First-principles data

the He–Re pair (neutral atoms, isolated) (lowest-lying electronic state obtained) was studied in scalar-relativistic r2SCAN, where its highest occupied orbital energy (1.4 Å apart) equals -4.51 eV, its highest occupied orbital energy (1.5 Å apart) equals -4.51 eV, its highest occupied orbital energy (1.6 Å apart) equals -4.60 eV, its highest occupied orbital energy (1.8 Å apart) equals -4.46 eV, its highest occupied orbital energy (2 Å apart) equals -4.46 eV and its highest occupied orbital energy (2.2 Å apart) equals -4.52 eV.

A surface O atom (bonded to Ga, and to C of the adsorbate; level with the adsorbate-free surface's top heavy atom) beside intact adsorbed hexafluoroacetylacetone (enol) on bare a-InGaZnO₄ (adsorbed at a surface density of 0.86 × 10¹⁴ per cm²) was studied in r2SCAN+rVV10 (remark: one small patch, and a learned potential made the glass; at best metastable, as a reacted form is lower; a bond of the surface opens), where its bond length O-Ga equals 1.84 Å and its bond length O-C (to the adsorbate) equals 1.35 Å.

A C atom (in C9H17N2Zr; bonded to H, 2 C and Zr; one of 5 alike) of the adsorbed product of the step O-H* + ZrCp(NMe2)3 → O-Zr(C5H5)(NMe2)2* + HNMe2 on hydroxylated monoclinic ZrO2(-111), with 4.5 bridging OH per nm² (coverage 0.75 per nm²) was studied in r2SCAN ΔSCF on r2SCAN+rVV10 geometries (remark: its lab check passed, but had no case like this; the product may have lower forms), where its core-level C 1s binding energy (from the vacuum level of the adsorbate-free surface, calibrated to one measured line) equals 289.19 eV.

Within r2SCAN (VASP), calcium on an aluminum site at a coherent twin boundary (CTB) on (111) in aluminum (space group No. 225) (relative to the bulk site) (remark: not checked against measurements; the reference site may not be converged) is found to have a site energy (0.0 Å from the fault's middle, in hexagonal stacking) of -0.051 eV, a site energy (2.3 Å from the fault's middle, in cubic stacking) of -0.144 eV, a site energy (4.6 Å from the fault's middle, in cubic stacking) of 0.050 eV and a site energy (6.9 Å from the fault's middle, in cubic stacking) of 0.027 eV.

The 10 non-hydroxyl O atoms (those within 4 Å of the defect) at interstitial H (charge -1; as a hydroxyl; nearest metals Ga at 2.5 Å, In at 2.7 Å, Ga at 3.2 Å, In at 3.2 Å and Ga at 3.5 Å) in amorphous In-Ga-Zn oxide (In:Ga:Zn = 2:2:1) was studied in DFT-r2SCAN (remark: not checked against measurements; a learned potential made the glass; it may ionize in a larger cell; metals trap two of the electrons, and in HSE06 such forms are almost never as stable as charge +1; includes a lasting rearrangement of the glass; without the cell's charged background, about 0.2 eV higher per unit of positive charge), where its mean initial-state O 1s binding-energy shift (relative to the same atoms without the defect) equals -0.17 eV.

Within ωB97M-V//ωB97X-D3(BJ), gaseous CrO2Br (name: bromodioxochromium) is found to have a change in the anion's energy on relaxing from the neutral's geometry of -0.39 eV.

the gas-phase dissociative electron attachment e⁻ + InMe2(NEt2) → InMe2⁻ + NEt2 was studied in PBE0-D3(BJ)//ωB97X-D3(BJ) (remark: not checked against measurements), where its thermochemical threshold energy at 0 K equals 1.34 eV.

A C atom (bonded to 3 H and Ga; one of 3 alike) of intact adsorbed GaMe3 on β-Si3N4(0001) with 6.0 NH2 and 6.0 NH per nm² (coverage 0.67 per nm²) was studied in HSE06 ΔSCF on r2SCAN+rVV10 geometries (remark: not checked against measurements), where its core-level C 1s binding-energy shift (relative to C bonded to 3 H and Ga in gaseous GaMe3) equals -2.40 eV.

Cl incorporated on the O sublattice in cubic indium oxide (most stable geometry for each charge state) was studied in DFT-r2SCAN (remark: not checked against measurements), where its relaxation volume (charge +1, Fermi level at the valence band top) equals 12.3 Å³, its relaxation volume (charge +1, Fermi level at the conduction band bottom) equals 17.7 Å³, its slope of the formation energy with tensile biaxial strain in the (001) plane (charge +1, Fermi level at the valence band top, minimum over orientations) equals -155 meV/%, its slope of the formation energy with tensile biaxial strain in the (001) plane (charge +1, Fermi level at the valence band top, maximum over orientations) equals -95 meV/%, its slope of the formation energy with tensile strain under uniaxial stress along [110] (charge +1, Fermi level at the valence band top, minimum over orientations) equals -101 meV/% and its slope of the formation energy with tensile strain under uniaxial stress along [110] (charge +1, Fermi level at the valence band top, maximum over orientations) equals 6 meV/%.

Within scalar-relativistic PBE0, the C–Ni pair (neutral atoms, isolated) (head-on impact, CM-frame energies, lowest electronic state obtained) (remark: not checked against measurements) is found to have a distance of closest approach (at 1000 eV) of 0.3419 Å and a distance of closest approach (at 3000 eV) of 0.2119 Å.

An O atom (bonded to 3 Zn; 2.81 Å from the defect) at an O vacancy holding two H (charge 0; as two H on metals; the missing O was bonded to 4 In; nearest metals In at 2.3 Å, In at 2.6 Å, In at 2.6 Å, In at 2.8 Å and Zn at 3.0 Å) in amorphous In-Zn-O with In:Zn = 1:2 was studied in HSE06 on r2SCAN geometries (remark: such values missed their lab check; a learned potential made the glass), where its quadrupole coupling C_Q of ¹⁷O equals 3.72 MHz.

the gas-phase ion-pair process e⁻ + Al(CF₃)Cl → AlCl⁺ + CF₃⁻ + e⁻ was studied in PBE0-D3(BJ)//ωB97X-D3(BJ) (remark: not checked against measurements), where its thermochemical threshold energy at 0 K equals 8.93 eV.